the monoclinic SnZn2As3 (010) surface in #9 (12.2 Å film) was studied in HISS, where its density of states within about 0.2 eV of the Fermi level equals 0.312 states/eV per atom.
A sheet of AlAsSiS in P3m1 (2 layers) was studied in r2SCAN+D4+SOC (remark: doubtful), where its ionization energy equals 5.9 eV.
Within r2SCAN, C substituting for N in Ni3N in P6322 (1 in 6) is found to have a density of states within about 0.4 eV of the Fermi level of 0.675 states/eV per atom.
the 2H-gold (11-20) surface (4.3 Å film) was studied in EAM (force field), where its surface energy equals 0.9 J/m2. As measured, Au (fcc, Fm-3m) has a mean surface energy of 1.4 J/m² (solid surface tension).